Within PBEsol, HfY₂O₅ (Cmcm) ((001)-plane biaxial strain: +1.2%) is found to have a hole mass (harmonic mean over directions) of 1.667 m_e, an energy relative to the unstrained cell of 3.913 meV/atom and a mean in-plane stress, positive in tension of 3.602 GPa.